First-principles data

At the r2SCAN+rVV10 level, Ag5NpCl12 (P-1, No. 2) shows a magnetic moment on the neptunium atom of 2.87 μB.

At the r2SCAN level, YNb2Co9 (R-3m) shows a magnetic moment on the yttrium atom of -0.22 μB and a magnetic moment on the niobium atom of 0.05 μB.

At the r2SCAN level, YFeRh4Ga2 (P4/mmm) shows a magnetic moment on the yttrium atom of -0.05 μB, a magnetic moment on the iron atom of 3.39 μB and a magnetic moment on the rhodium atom of 0.34 μB.

According to r2SCAN+U, Gd2MnCrO6 (P21/c, No. 14) has a magnetic moment on the gadolinium atom of 6.85 μB, a magnetic moment on the chromium atom of -2.42 μB and a magnetic moment on the manganese atom of -3.32 μB.

At the r2SCAN+U level, Sr6ScCr(BO3)6 (R-3, No. 148) shows a magnetic moment on the chromium atom of 2.44 μB.

According to r2SCAN+rVV10, KTlNbCl6 (P-31c) has a magnetic moment on the niobium atom of 0.64 μB.

According to r2SCAN+U, TlCrPuO6 (P-31c, No. 163) has a magnetic moment on the chromium atom of 2.26 μB, a magnetic moment on the plutonium atom of 2.41 μB and a magnetic moment on the oxygen atom of -0.10 μB.

According to r2SCAN, VRh2Pt8 (C2/m, No. 12) has a magnetic moment on the vanadium atom of -1.08 μB and a magnetic moment on the rhodium atom of 0.62 μB.

According to r2SCAN+U, Sr2FeGeO6 (Fm-3m, No. 225) has a magnetic moment on the iron atom of 3.61 μB.

According to r2SCAN+U, La2CoRhO6 (C2/m, No. 12) has a magnetic moment on the cobalt atom of 2.62 μB and a magnetic moment on the rhodium atom of 0.57 μB.

At the r2SCAN+U level, TlMgPuCl6 (P-31c) shows a magnetic moment on the plutonium atom of 4.72 μB.

At the r2SCAN level, Ta4FeNi (P4/mcc, No. 124) shows a magnetic moment on the tantalum atom of -0.09 μB, a magnetic moment on the iron atom of 1.56 μB and a magnetic moment on the nickel atom of -0.09 μB.

According to r2SCAN, MnNiRh4Ga2 (P4/mmm, No. 123) has a magnetic moment on the manganese atom of 3.87 μB, a magnetic moment on the nickel atom of 1.18 μB and a magnetic moment on the rhodium atom of 0.52 μB.

At the r2SCAN+rVV10 level, SrAgMnTe3 (P21/m) shows a magnetic moment on the manganese atom of 4.19 μB.

According to r2SCAN+rVV10, Eu3AsSe2 (Immm, No. 71) has a magnetic moment on the arsenic atom of -0.18 μB and a magnetic moment on the selenium atom of -0.09 μB.

According to r2SCAN, ZrCo12B6 (R-3m, No. 166) has a magnetic moment on the zirconium atom of -0.21 μB and a magnetic moment on the boron atom of -0.06 μB.